Calculated properties

crystal & system & theory & remark & E_B(Pt 4f7/2) (E_F = 0, calibrated to one experimental line) [eV] & ΔE_B(Pt 4f7/2) relative to the substrate line [eV] & initial-state contribution to the substrate-referenced platinum 4f7/2 binding-energy shift [eV] & Pt 4f7/2 final-state shift vs. the substrate line [eV] \\
\hline
adsorbate-free Pt(111) & surface Pt atom (bonded to 9 Pt, and to C of the adsorbate; 0.2 Å above the adsorbate-free surface's top heavy atom; Pt-Pt 2.73 to 2.96 Å, Pt-adsorbate C 2.05 Å; one of 4 alike) beside reacted Mo(CO)6 (split into C5MoO5 (on Pt) and CO (on Pt)), adsorbed at an areal density of 0.94/nm² & r2SCAN ΔSCF on r2SCAN+rVV10 geometries & its lab check passed, but had no case like this; other products may be lower & 71.26 & 0.20 & -0.17 & 0.37 \\